Calculated properties

Nb in place of one N atom in the top plane of the TiN(100) surface, Nb relaxes off the site | rev-vdW-DF2 | Nb height above the topmost atoms of the clean surface 1.25 Å | Nb displacement from the ideal lattice site 1.25 Å | distance between Nb and the closest Ti atom 2.59 Å | Nb Bader charge -0.62 e | maximum host-atom displacement 0.10 Å